First-principles data

KIn4 (I4/mmm), Hf substituting for K, 1 in 5 by DFT (PBE) => mean distance from the doped site to its 16 nearest neighbours 3.910 Å, change in volume per atom -0.635 %